First-principles data

Crystal, Case, Method, Remark, "Initial-state part of the N 1s shift (relative to N bonded to 2 C and Si in gaseous SiH3(NMe2), after adding the adsorbate-free surface's work function) [eV]"
clean (100)-oriented TiN surface, "N atom (bonded to 2 C and Si, and to Ti of the surface) of intact adsorbed SiH3(NMe2), surface coverage 0.86 nm⁻²", r2SCAN ΔSCF on r2SCAN+rVV10 geometries, not checked against measurements, 0.65